Computed values

[vdW-DF3-opt2] Sr2CuO2ClBr [I4mm, no. 107], (100) surface plane, 9.8 Å film: work function = 4.54 eV